First-principles data

Q: What does DFT (r2SCAN) give for orthorhombic intermetallic Y10Pt5Bi (Aea2, no. 41)?
A: The net spin moment is 0.04 Bohr magnetons per atom.

Task: estimate the DFT (r2SCAN) result for monoclinic intermetallic Co7Al3 (C2/m, no. 12).
Answer: ρ 7.17 g/cc, energy above the convex hull of competing phases 34 meV atom⁻¹, atomisation energy per atom 4.67 eV atom⁻¹ and DOS at EF 0.51 per eV per atom